Calculated properties

Compound & Symmetry & System & Method & Remark & Result \\
\hline
hexagonal C7 Ge1 Si4 & No. 174 & +0.75% shear strain between [11-20] and [1-100] & PBE+D3(BJ) & - & energy relative to the unstrained cell 0.414 meV/atom; shear stress 1.361 GPa \\
trigonal Ge1 Si1 & No. 164 & +2.4% biaxial strain in the (0001) plane, other dimensions held & Tersoff (force field) & - & energy relative to the unstrained cell 15.84 meV/atom; mean in-plane stress, positive in tension 4.716 GPa \\
Nb3WC2 & Cm & +1% uniaxial strain along [001] & PET-OMat-S (machine-learned potential) & - & energy relative to the unstrained cell 1.277 meV/atom; uniaxial stress, positive in tension 3.011 GPa \\
TaNbAl10 & P312 & +2.25% biaxial strain in the (0001) plane, other dimensions held & DFT-r2SCAN & - & energy relative to the unstrained cell 12.20 meV/atom; mean in-plane stress, positive in tension 5.231 GPa \\
tetragonal ScCd$_{4}$ intermetallic & No. 87 & -3% uniaxial strain along [001], other dimensions held & DFT-PBEsol & doubtful & energy relative to the unstrained cell 7.475 meV/atom \\
trigonal Sn$_{3}$PtSe$_{8}$ (tin platinum selenide) & No. 164 & +1.6% biaxial strain in the (0001) plane, other dimensions held & rev-vdW-DF2 & - & energy relative to the unstrained cell 5.454 meV/atom; mean in-plane stress, positive in tension 2.187 GPa \\
HfTiMoN3 & P3m1 & -4.5% biaxial strain in the (11-20) plane & PET-OMat-S (machine-learned potential) & - & energy relative to the unstrained cell 51.51 meV/atom; mean in-plane stress, positive in tension -20.34 GPa \\
monoclinic PtNiO$_{4}$ (platinum nickel oxide) & No. 12 & -3% biaxial strain in the (100) plane & PBE+D3(BJ) & - & energy relative to the unstrained cell 25.36 meV/atom; mean in-plane stress, positive in tension -12.19 GPa \\
trigonal Sn$_{3}$Pb$_{3}$Si$_{2}$ (tin lead silicide) & No. 156 & +1% uniaxial strain along [1-100] & PW91 & doubtful: it includes the strain energy of another functional's geometry & energy relative to the unstrained cell 0.963 meV/atom \\
triclinic As1 O5 V1 & No. 2 & +3% biaxial strain in the (001) plane & vdW-DF2 & - & energy relative to the unstrained cell 9.874 meV/atom; mean in-plane stress, positive in tension 3.221 GPa \\
cubic SrPbTi$_{2}$O$_{6}$ (strontium lead titanium oxide) & No. 225 & +0.75% uniaxial strain along [111] & PET-OMAD-S (machine-learned potential) & - & energy relative to the unstrained cell 0.555 meV/atom; uniaxial stress, positive in tension 1.950 GPa \\
monoclinic ZrTi$_{3}$O$_{8}$ (zirconium titanium oxide) & No. 8 & +3% uniaxial strain along [100] & DFT-PBEsol & - & energy relative to the unstrained cell 3.035 meV/atom; uniaxial stress, positive in tension 2.806 GPa \\